Simulation summary

We ran r²SCAN on zinc tin oxide (ZnSnO₂) (Imma, no. 74) (at 2 GPa) and found that its mean atomic volume is 16.0 Å^3/atom.